{"compound": "orthorhombic cobalt nickel silicide (CoNiSi)", "space_group": "Pnma, orthorhombic", "system": "Mg-for-Co substitution, 1 out of 8", "method": "DFT (PBEsol)", "substitution energy [eV]": 0.74}
{"compound": "tetragonal intermetallic CrPt2Ni", "space_group": "P4/mmm, tetragonal", "system": "Co-for-Cr substitution, 1 out of 8", "method": "DFT (PBEsol)", "density of states within about 0.4 eV of the Fermi level [states/eV per atom]": 1.282, "spin polarisation near the Fermi level [%]": 30.78, "net spin moment of the cell [μB]": 21.9, "largest spin moment on one atom [μB]": 2.586}
{"compound": "orthorhombic intermetallic IrRh2Co5", "space_group": "C222_1, orthorhombic", "method": "DFT (r2SCAN)", "volume [Å³ per atom]": 12.4}
{"compound": "tetragonal intermetallic Ir8Pt", "space_group": "I4/mmm, tetragonal", "system": "(100) surface, 12.2-Å-thick slab", "method": "DFT (PBEsol)", "work function [eV]": 5.09}
{"compound": "orthorhombic Mg2Cd4SeTe5", "space_group": "Pmm2, orthorhombic", "method": "PBEsol+D3(BJ)", "calculated widest gap near the Fermi level [eV]": 0.981, "calculated gap between filled and empty levels [eV]": 0.981}
{"compound": "La2Au4GaSi3", "space_group": "P-4m2", "system": "neutral La-on-Au antisite (site 1 of 3), 30-atom cell, from the pure elements", "method": "TM", "remark": "doubtful: it includes the strain energy of another functional's geometry", "defect formation energy [eV]": 1.38}
{"compound": "tetragonal MgAg2SiS4", "space_group": "I-42m, tetragonal", "system": "neutral antisite Ag on the Mg sublattice, 32-atom cell, chemical potentials of the pure elements", "method": "PET-OMat-S+D3(BJ) (machine-learned potential)", "defect formation energy [eV]": 2.80}
{"compound": "cubic calcium indium oxide (Ca6InO8)", "space_group": "Fm-3m, cubic", "system": "neutral O vacancy (6-fold site), calculated in a cell of 30 atoms", "method": "DFT (PBEsol)", "density of states within about 0.4 eV of the Fermi level [states/eV per atom]": 0.024}
{"compound": "orthorhombic intermetallic V5Cu", "space_group": "Cmmm, orthorhombic", "method": "DFT (PBEsol)", "elastic Debye temperature [K]": 410.1}
{"compound": "rhombohedral platinum iron oxide (PtFeO2)", "space_group": "R-3m, rhombohedral", "method": "r²SCAN-L", "net moment [μB per atom]": 1.02}
{"compound": "Pt4PdNi3Ge8", "space_group": "Cm", "system": "Co substituting for Ni (site 3 of 3), 1 in 6", "method": "hybrid DFT (HSE06)", "density of states within about 0.4 eV of the Fermi level [states/eV per atom]": 0.205}
{"compound": "monoclinic Pb2As3O6Br", "space_group": "P2_1/m, monoclinic", "system": "Te-for-Br substitution, 1 out of 4", "method": "DFT (PBEsol)", "net spin moment of the cell [μB]": 1, "largest spin moment on one atom [μB]": 0.499}